Calculated properties

tetragonal TiAl3(112) on tetragonal NiSi3P4(102) by r2SCAN+rVV10 (remark: this method failed a lab check: work of separation) → work of separation W_sep 1.94 J m⁻²
cubic SnF3(100) on cubic GaSb(100) by r2SCAN+rVV10 → work of separation W_sep 0.409 J m⁻², minimum atom–atom distance between film and substrate 2.13 angstrom, interface dipole 0.157 eV
cubic V(100) on cubic CaO(100) by r2SCAN+rVV10 (remark: this method failed a lab check: work of separation) → work of separation W_sep 1.57 J m⁻²
cubic TiN(100) on orthorhombic SrSi6N8(100) by r2SCAN+rVV10 (remark: this method failed a lab check: work of separation) → work of separation W_sep 1.62 J m⁻²
rhombohedral BaTiO3(11-20) on cubic Si(100), coincidence cell 4 by r2SCAN+rVV10 → work of separation W_sep 1.53 J m⁻², minimum atom–atom distance between film and substrate 1.69 angstrom, interface dipole -1.56 eV
P63mc PbI2(0001) [4H polytype] on P63/mmc MoSe2(0001) by r2SCAN+rVV10 → work of separation W_sep 0.230 J m⁻², minimum atom–atom distance between film and substrate 3.75 angstrom, interface dipole -0.0562 eV
monoclinic Cu6Sn5(100) on trigonal Ta2C(01-11) by r2SCAN+rVV10 → work of separation W_sep 2.69 J m⁻², minimum atom–atom distance between film and substrate 2.02 angstrom, contact potential difference Φ(Cu6Sn5) − Φ(Ta2C) -0.0421 eV
cubic RuSi(100) on cubic NaH(100) by r2SCAN+rVV10 → work of separation W_sep 1.47 J m⁻², minimum atom–atom distance between film and substrate 1.74 angstrom, interface dipole 2.14 eV
cubic VH2(111) on hexagonal TiB2(0001) by r2SCAN+rVV10 → work of separation W_sep 4.39 J m⁻², minimum atom–atom distance between film and substrate 2.22 angstrom, contact potential difference Φ(VH2) − Φ(TiB2) -0.403 eV
rhombohedral PtCoO2(01-12) on hexagonal Sc2O2S(0001) by r2SCAN+rVV10 (remark: this method failed a lab check: work of separation) → work of separation W_sep 1.41 J m⁻²
Fm-3m Al(111) on P-3m1 HfS2(0001) by r2SCAN+rVV10 (remark: this method failed a lab check: work of separation) → work of separation W_sep 0.514 J m⁻²
Fm-3m Co2MnSn(111) on P63/mmc GaS(0001) by r2SCAN+rVV10 (remark: this method failed a lab check: work of separation) → work of separation W_sep 0.902 J m⁻²
Pnma Ca2Sn(100) on R3m Sb2TeSe2(0001) by r2SCAN+rVV10 → work of separation W_sep 0.941 J m⁻², minimum atom–atom distance between film and substrate 2.95 angstrom
hexagonal Zn(0001) on cubic TiN(100) by r2SCAN+rVV10 → work of separation W_sep 1.07 J m⁻², minimum atom–atom distance between film and substrate 2.17 angstrom, contact potential difference Φ(Zn) − Φ(TiN) 1.44 eV
cubic Mo(100) on cubic AlSb(100), coincidence cell 2 by r2SCAN+rVV10 (remark: this method failed a lab check: work of separation) → work of separation W_sep 3.87 J m⁻²
monoclinic As2Se3(010) on orthorhombic Ca2SiO4(100) by r2SCAN+rVV10 → work of separation W_sep 0.413 J m⁻², minimum atom–atom distance between film and substrate 2.62 angstrom, interface dipole 0.803 eV